First-principles data

Ge₃TeSe₂ in P3̄m1 was studied in r2SCAN+rVV10, where its energy of formation equals -0.16 eV/atom.